Simulation summary

formula, space group, system, method, remark, highest Γ-point phonon frequency [1/cm]
orthorhombic Hg2MgS3, No. 71, on the lattice of MgCd2S3, DFT-PBEsol, without LO-TO splitting, 249
rhombohedral HgPbSe2, No. 160, -, r²SCAN+rVV10, without LO-TO splitting, 172
monoclinic Ba2H7Mn, No. 8, -, PET-OMat-S+D3(BJ) (machine-learned potential), without LO-TO splitting, 1909
cubic Co3NPt, No. 221, -, DFT-HSE06, without LO-TO splitting, 618